First-principles data

TiSi (Pnma), He migration by the interstitial mechanism by r²SCAN (remark: not checked against measurements) → classical energy barrier to three-dimensional migration (no ZPE) 1.01 eV, migration energy for three-dimensional diffusion including zero-point energy 1.04 eV
Ti5Si3 (P63/mcm), He migration by the interstitial mechanism by RPBE on rescaled r²SCAN geometries (remark: not checked against measurements) → classical energy barrier to three-dimensional migration (no ZPE) 2.28 eV, migration energy E_m for three-dimensional diffusion including r2SCAN ZPE 2.30 eV
RuSi (Pm3̄m), iodine diffusing interstitially, host Si pushed off its site and replaced by I in the relaxed initial state by PBEsol on rescaled r²SCAN geometries (remark: not checked against measurements; the small cell strains the interstitial, raising its energy; the small cell strains the saddle, raising its energy) → classical energy barrier to three-dimensional migration (no ZPE) 1.88 eV, migration energy E_m for three-dimensional diffusion including r2SCAN ZPE 1.88 eV
HfC (Fm3̄m), fluorine diffusing interstitially, host C pushed off its site and replaced by F in the relaxed initial state by r²SCAN+rVV10 on rescaled r²SCAN geometries (remark: not checked against measurements; reaching this path from the most stable site may cost more) → classical energy barrier to three-dimensional migration (no ZPE) 2.73 eV, migration energy E_m for three-dimensional diffusion including r2SCAN ZPE 2.75 eV
Ti₂N (P4₂/mnm), sulfur diffusing interstitially, host N pushed off its site and replaced by S in the relaxed initial state by r²SCAN+rVV10 on rescaled r²SCAN geometries (remark: not checked against measurements; the lowest interstitial has a host atom off its site, which may take a high barrier to reach; in the undisturbed crystal it would dissolve less, bind to vacancies more strongly and perhaps move faster; reaching this path from the most stable site may cost more) → classical energy barrier to three-dimensional migration (no ZPE) 2.86 eV, migration energy E_m for three-dimensional diffusion including r2SCAN ZPE 2.85 eV
Ta₅N₆ (P6₃/mcm), carbon diffusing interstitially, host N pushed off its site and replaced by C in the relaxed initial state by RPBE on rescaled r²SCAN geometries (remark: not checked against measurements; the real crystal is probably full of vacancies, unlike this ideal one) → classical energy barrier to three-dimensional migration (no ZPE) 3.38 eV, migration energy E_m for three-dimensional diffusion including r2SCAN ZPE 3.35 eV
Co (P6₃/mmc), carbon diffusing interstitially, ferromagnetic state by RPBE (remark: this method missed its lab check on diffusivities) → classical energy barrier to three-dimensional migration (no ZPE) 1.60 eV, migration energy for three-dimensional diffusion including zero-point energy 1.56 eV
WSi₂ (I4/mmm), chlorine diffusing interstitially by r²SCAN (remark: not checked against measurements) → classical energy barrier to three-dimensional migration (no ZPE) 1.93 eV, migration energy for three-dimensional diffusion including zero-point energy 1.90 eV